hexagonal CdKGeO3F (P-6m2, no. 187); SevenNet-0 (machine-learned potential); formation energy: -1.49 eV/atom
trigonal Sn4ZrS7Se3 (P3m1, no. 156); r²SCAN+rVV10; formation energy: -0.77 eV/atom
trigonal Co7Rh5 (P3m1, no. 156); TM (remark: doubtful: it includes the strain energy of another functional's geometry); formation energy: 0.07 eV/atom
tetragonal CdLi2SiSe4 (I-42m, no. 121); SevenNet-0 (machine-learned potential); formation energy: -0.83 eV/atom